DFT results

crystal	symmetry	system	theory	calculated smallest valence-to-conduction band gap at the same k-point [eV]
TaReS4	Pm	sheet, 1 layer	HSEsol	2.099